Computed values

Formula	Case	Theory	Remark	Result
amorphous Sn$_{0.3333}$O$_{0.6667}$	Mo substitutional on Sn ($\mathrm{Mo_{Sn}}$), mean value for the sites sampled	HSE	this method failed its lab check; a learned potential made the glass	(+1/+2) thermodynamic transition level above the valence band edge 2.20 eV; (+1/+2) thermodynamic transition level below the conduction band edge 0.11 eV
amorphous HfAl2O5	interstitial C, mean over sites	HSE	this method failed its lab check; a learned potential made the glass; often metastable	(0/+1) thermodynamic transition level above the valence band edge 3.56 eV; donor ionization energy (0/+1) 2.17 eV; (-1/+1) thermodynamic transition level above the valence band edge 3.62 eV; (-1/+1) thermodynamic transition level below the conduction band edge 2.11 eV